Computed values

| compound | symmetry | method | result |
|---|---|---|---|
| Rb2KYF6 | P21/c | r2SCAN | cell volume per atom 20 Å^3/atom |
| RbRa3Co4O12 | Pmm2 | r2SCAN+U | enthalpy of formation -1.7 eV/atom |